A free-standing 0.72 nm thick (100) film of NiAl in Pm-3m (5 atomic layers, both faces Al-terminated, with 6.1 F atoms/nm² adsorbed in an ordered layer on the top face) was studied in PBEsol on rescaled r²SCAN geometries, where its density of states at the Fermi level (per atom of the conductor) equals 0.395 states/(eV atom).
amorphous Co65Al35 (melt-quenched, begun with parallel moments) was studied in GGA-PBEsol (remark: one sample is partly crystalline; a learned potential made the glass), where its density of states at the Fermi level equals 1.1 states/(eV atom).
A free-standing 0.62 nm thick (111) film of NiSi2 in Fm-3m (6 atomic layers, both faces Si-terminated and cut 0.78 Å above the next Ni layer, with 8 H atoms/nm² adsorbed in an ordered layer on the top face) was studied in r²SCAN (remark: magnetic here, unlike the bulk, perhaps spuriously), where its density of states at the Fermi level (per atom of the conductor) equals 0.305 states/(eV atom).
Within r²SCAN, a free-standing 0.46 nm diameter [0001] nanowire of Os in P63/mmc (5 atoms per repeat) (remark: the relaxation wasn't fully converged; magnetic here, unlike the bulk, perhaps spuriously; functionals differ widely on its moments; a lower magnetic state may have been missed) is found to have a density of states at the Fermi level of 0.764 states/(eV atom).
Within PBEsol + non-self-consistent spin-orbit coupling on rescaled r²SCAN geometries, an unsupported 4-nm-thick nanosheet with (110) faces, made of RhAl in #221 (19-atomic-layer-thick film) is found to have a density of states at the Fermi level of 0.255 states/(eV atom).
Randomly distributed Ta vacancies in TaN in #225 (Ta-site fraction 24%, overall site fraction 12.0/100) was studied in GGA-PBEsol (remark: the perfect host distorts too), where its density of states at the Fermi level equals 0.20 states/(eV atom).
Within RPBE on rescaled r²SCAN geometries, an unsupported 1.18-nm-thick nanosheet with (001) faces, made of NbAs in #109 (asymmetric slab of 8 atomic layers, ordered Cl adlayer (8.3 atoms/nm²) on the Nb-terminated top surface) is found to have a density of states at the Fermi level (per atom of the conductor) of 0.506 states/(eV atom).
An unsupported 4.02-nm-thick nanosheet with (110) faces, made of IrAl in #221 (19-atomic-layer-thick film) was studied in PBEsol on rescaled r²SCAN geometries, where its density of states at the Fermi level equals 0.216 states/(eV atom).
An unsupported 1.14-nm-thick nanosheet with (110) faces, made of WSi2 in #139 (5-atomic-layer-thick film) was studied in PBEsol on rescaled r²SCAN geometries, where its density of states at the Fermi level equals 0.451 states/(eV atom).
An unsupported 0.64-nm-thick nanosheet with (100) faces, made of Mo2N in #141 (3-atomic-layer-thick film) was studied in PBEsol + non-self-consistent spin-orbit coupling on rescaled r²SCAN geometries, where its density of states at the Fermi level equals 0.857 states/(eV atom).
Within LDA on PBEsol geometries, a random distribution of interstitial nitrogen in Ru in #194 (defect-to-lattice-site ratio 3.1:100) is found to have a density of states at the Fermi level of 0.82 states/(eV atom).
A free-standing wire, 1.09 nm across and running along [110], of Ta in #229 (24 atoms per unit cell) was studied in RPBE on rescaled r²SCAN geometries (remark: functionals differ widely on its moments), where its density of states at the Fermi level equals 1.33 states/(eV atom).
Randomly placed Co vacancies in CoSi2 in Fm-3m (12.1 per 100 lattice sites, or 36% of the Co sites) was studied in GGA-PBEsol, where its density of states at the Fermi level equals 0.28 states/(eV atom).
A random distribution of interstitial oxygen in Pd2Si in #189 (defect-to-lattice-site ratio 5.8:100) was studied in r²SCAN on PBEsol geometries (remark: many defects may have changed form on relaxing; a cell changed shape, which a film might not allow), where its density of states at the Fermi level equals 0.26 states/(eV atom).
A free-standing wire, 0.83 nm across and running along [100], of Rh in #225 (15 atoms per unit cell) was studied in PBEsol on rescaled r²SCAN geometries (remark: functionals differ widely on its moments), where its density of states at the Fermi level equals 2.50 states/(eV atom).
Within r²SCAN on PBEsol geometries, randomly placed Si vacancies in RhSi in P213 (6.2 per 100 lattice sites, or 12% of the Si sites) is found to have a density of states at the Fermi level of 0.47 states/(eV atom).
Within RPBE on rescaled r²SCAN geometries, an unsupported 1.84-nm-thick nanosheet with (110) faces, made of CuAl2 in #140 (17-layer slab, Al-terminated on both sides, outermost Al–Al interlayer spacing 1.35 Å before relaxation) is found to have a density of states at the Fermi level of 0.394 states/(eV atom).
An unsupported 0.78-nm-thick nanosheet with (111) faces, made of RuAl in #221 (9-atomic-layer slab, Al termination on both surfaces, ordered H overlayer adsorbed on the upper one at a coverage of 6.5 atoms/nm²) was studied in PBEsol on rescaled r²SCAN geometries, where its density of states at the Fermi level (per atom of the conductor) equals 0.596 states/(eV atom).
Chemical (antisite) disorder in Al6Re in #63 (chemical long-range order 0.00 on a scale from 0 for random to 1 for ordered) was studied in LDA on PBEsol geometries (remark: the perfect host distorts too; the lattice partly rebuilt itself on relaxing; a cell changed shape, which a film might not allow; not fully relaxed), where its density of states at the Fermi level equals 0.39 states/(eV atom) and its energy above the perfect crystal equals 0.171 eV/atom.
Randomly distributed Al vacancies in LiAl in #227 (Al-site fraction 12%, overall site fraction 6.2/100) was studied in r²SCAN on PBEsol geometries (remark: many defects may have changed form on relaxing), where its density of states at the Fermi level equals 0.19 states/(eV atom).
Within GGA-PBEsol, randomly distributed Nb vacancies in Al3Nb in #139 (DO22 structure, 12.0 defects/100 lattice sites = 48% of Nb positions) (remark: a cell changed shape, which a film might not allow) is found to have a density of states at the Fermi level of 0.37 states/(eV atom).
Within GGA-PBEsol, randomly distributed Ti vacancies in TiSi2 in #70 (Ti-site fraction 36%, overall site fraction 11.9/100) is found to have a density of states at the Fermi level of 0.45 states/(eV atom).
Within LDA on PBEsol geometries, randomly distributed Al_W substitutional defects in Al5W in #182 (W-site fraction 38%, overall site fraction 6.2/100) is found to have a density of states at the Fermi level of 0.36 states/(eV atom).
Randomly placed P atoms on Cu sites in Cu in Fm-3m (5.8 per 100 lattice sites) was studied in LDA on PBEsol geometries, where its density of states at the Fermi level equals 0.30 states/(eV atom).